Calculated properties

| Formula | Case | Functional | Remark | Absolute IR intensity A per cell (E-field perpendicular to the surface) [km/mol] |
|---|---|---|---|---|
| alpha-cristobalite SiO2 (101) surface carrying 4.9 × 10¹⁴ single silanols/cm² | band of the O-H stretch of weakly hydrogen-bonded OH bonded to Si (2 modes per cell) at the reacting site before the step O-H* + SiPh(OMe)3 → O-SiPh(OMe)2* + MeOH, 1.6 nm² cell | rev-vdW-DF2 | not checked against measurements | 34 |
| (001) face of silicon (2×1 structure, rest of the surface covered with H) | band of the C-C stretch of CH bonded to C and Si (one mode per cell) at the reacting site after the step C2H2(g) → C2H2* (at the two atoms of one dimer (bare Si and bare Si)), 2.4 nm² cell | r2SCAN+rVV10 | not checked against measurements; this method's intensities are noisy on Si and Ge, and weak ones by twofold or more; the product may have lower forms | 0.0 |